## SiO2/Si(001) (model 3), Si atom (bonded to 4 O at 1.53 to 1.69 Å; 1.5 Å from the defect's centre; 4.0 Å into the amorphous SiO2 from the interface) at an O dangling bond (backed by one Si) (charge -1; 5.5 Å into the amorphous SiO2 from the interface) in a stack
r²SCAN ΔSCF on HSE06 geometries results
remark: atoms' shifts narrowly missed their lab check; one small model of the interface; the frozen core made Si's shifts 12% too large in test molecules
Si 2p core-level shift relative to the same atom in the defect-free structure: -2.69 eV